BaIrGaO6 (P312) / r²SCAN / formation energy per atom: -1.59 eV per atom
Pd2RbCs3H4 (Amm2) / HSE06 / V/N: 27.0 Å3/atom
AlGa2In3N6 (R3), point defect Pb_Ga (site 1 of 2), 1 in 4 / r²SCAN / total magnetic moment per cell: 0.906 Bohr magnetons / maximum local spin moment: 0.194 Bohr magnetons
InY5Te4, (001)-oriented film, about 9 Å thick (on the ordered crystal's own axes), with Al for the outermost In / GGA-PBEsol / mean distance to the closest neighbouring atom: 2.964 Å / z_max − z_min of the atomic positions: 6.423 Å / distance from a substituted site to the nearest host atom in the film: 2.931 Å
Fe2Cu4Al5In3 (C2) / r²SCAN / net magnetic moment μ: 0.25 μB/atom
Ta2SrO6 (010) (C2/m), 3.9 Å film / r²SCAN / surface energy per unit area: 0.86 J/m²
AgPt2, (11-20)-oriented film, about 12 Å thick ({110} on the underlying cubic axes) / HSE06 / density of states N(E) averaged over approximately EF ± 0.2 eV: 0.708 states/eV per atom
Mg2C (P-3m1) / GGA-PBEsol / formation energy per atom: 0.51 eV per atom
BiLa2O2 (I4/mmm), point defect Sc_Bi, 1 in 5 / GGA-PBEsol / substitution energy E_sub: 2.49 eV
Ru2CoAl2 (I4/mmm), (001) surface, 14.0 Å film / HSE06 / computed energy band gap: 0.00 eV
BaFeRhP2 (I-4m2), neutral Rh-on-Fe antisite, 25-atom cell / HSE06 / density of states N(E) averaged over approximately EF ± 0.4 eV: 0.317 states/eV per atom
NbRhCu4 (F-43m), Ir substituting for Rh, 1 in 4 / MACE-MPA-0 (machine-learned potential) / substitution energy E_sub: -0.01 eV
Al4Ni2IrRu (R-3m), neutral point defect Al_Ir, 32-atom cell, from the pure elements / HSE06 (remark: doubtful: it includes the strain energy of another functional's geometry) / ΔEf: 2.72 eV
Zr2Hf3S6Se4 (Cm) / rev-vdW-DF2 (remark: doubtful) / effective mass of electrons: 0.54 mₑ
AgBC4N4 (P-43m), point defect Cu_Ag, 1 in 4 / SevenNet-0 (machine-learned potential) / substitution energy E_sub: -0.84 eV
Co2CsS2 (101) (I4/mmm), 3.6 Å film / BLYP / computed energy band gap: 0.00 eV
LiCl2 (P-1), (100) surface, 10.5 Å film / GGA-PBEsol / EA: 4.34 eV
V5S8 (C2/m), point defect Au_S (site 2 of 3), 1 in 16 / r²SCAN / computed highest occupied to lowest unoccupied eigenvalue gap: 0.000 eV
Ba2Zn4AlSn3 (C222) / r²SCAN / lattice parameter along the a axis: 6.574 Å / b-axis length: 6.580 Å / lattice constant c: 11.39 Å
Rh3IrGe4 (Pm), neutral C interstitial, 32-atom cell, from the pure elements / vdW-DF-cx (remark: doubtful: it includes the strain energy of another functional's geometry) / ΔEf: 2.04 eV
Al3Ga3In2Sb8 (P1), neutral point defect Ga_In (site 1 of 2), 32-atom cell, from the pure elements / r²SCAN / ΔEf: 0.00 eV
Hf2Ti2Al3 (Cmmm), neutral Hf-on-Ti antisite, 28-atom cell / GGA-PBEsol / density of states N(E) averaged over approximately EF ± 0.4 eV: 0.582 states/eV per atom
AgPdPtB (11-20) (R3m), 9.2 Å film / r2SCAN+SOC (remark: doubtful: it includes the strain energy of another functional's geometry) / surface energy per unit area: 1.45 J/m²
Mg2CoBr6 (P-31m), sheet, 1 layer / HSEsol / computed energy band gap: 3.71 eV